{"formula": "monoclinic intermetallic TiIrZn2", "sg": "P2_1/m", "xc": "PET-MAD-S 1.6 (machine-learned potential)", "formation energy per atom [eV/atom]": -0.49}